a shorted capacitor of tetragonal (P4mm) BaTiO3 (001) between Rh-ended RhAl(001) electrodes, 16 cation planes thick, ending in TiO2 below and BaO above, CsCl-type RhAl strained to fit the film, abrupt single-domain model, polarized toward the top interface, reached by spontaneous reversal from the opposite polarity, at the interface that the polarization points away from; r2SCAN+rVV10 (remark: not checked against measurements; the electrode is strained by up to 5.7%); number of contacts per unit area between film O and electrode Rh atoms 12.7 per nm²; closest O(film)···Rh(electrode) contact 2.08 Å; average length of interfacial contacts between O atoms of the film and Rh atoms of the electrode 2.08 Å; number of contacts per unit area between film Ti and electrode Rh atoms 25.4 per nm²; closest Ti(film)···Rh(electrode) contact 2.95 Å; average length of interfacial contacts between Ti atoms of the film and Rh atoms of the electrode 2.95 Å
a shorted capacitor of polar (Pca21) ZrO2 (001) between Rh(111) electrodes, 8 cation planes thick, fcc Rh strained to fit the film, abrupt single-domain model, polarization counted from cubic fluorite, at the interface that the polarization points away from; r2SCAN+rVV10 (remark: not checked against measurements); number of contacts per unit area between film O and electrode Rh atoms 12.5 per nm²; closest O(film)···Rh(electrode) contact 2.00 Å; average length of interfacial contacts between O atoms of the film and Rh atoms of the electrode 2.08 Å; number of contacts per unit area between film Zr and electrode Rh atoms 22.5 per nm²; closest Zr(film)···Rh(electrode) contact 2.99 Å; average length of interfacial contacts between Zr atoms of the film and Rh atoms of the electrode 3.47 Å
shorted MIM structure with rhodium-terminated RhAl(001) plates and a (001)-oriented P4mm KNbO3 insulator, 17 cation planes thick, ending in NbO2, CsCl-type RhAl strained to fit the film, abrupt single-domain model, at the interface that the polarization points away from; r2SCAN+rVV10 (remark: not checked against measurements; the electrode is strained by up to 5.6%); number of contacts per unit area between film O and electrode Rh atoms 12.7 per nm²; closest O(film)···Rh(electrode) contact 2.12 Å; average length of interfacial contacts between O atoms of the film and Rh atoms of the electrode 2.12 Å; number of contacts per unit area between film Nb and electrode Rh atoms 25.4 per nm²; closest Nb(film)···Rh(electrode) contact 2.95 Å; average length of interfacial contacts between Nb atoms of the film and Rh atoms of the electrode 2.95 Å
Rh(001)/P4mm-KNbO3(001)/Rh(001) junction in short circuit, 17 cation planes thick, ending in KO, fcc Rh strained to fit the film, abrupt single-domain model, at the interface that the polarization points away from; r2SCAN+rVV10 (remark: not checked against measurements); number of contacts per unit area between film O and electrode Rh atoms 6.3 per nm²; closest O(film)···Rh(electrode) contact 1.96 Å; average length of interfacial contacts between O atoms of the film and Rh atoms of the electrode 1.96 Å; number of contacts per unit area between film K and electrode Rh atoms 31.7 per nm²; closest K(film)···Rh(electrode) contact 2.67 Å; average length of interfacial contacts between K atoms of the film and Rh atoms of the electrode 3.47 Å